Task: estimate the RPBE result for interstitial S at the (10 -6 -4 1)/(8 -6 -2 -9) asymmetric grain boundary (70°) of hcp Ru (site ranked 69 of 76 by stability with a machine-learned interatomic potential (1 = most stable), 0.99 solute atoms/nm²) (remark: not checked against measurements).
Answer: E_seg relative to the most stable site in bulk Ru (negative if bound) 0.10 eV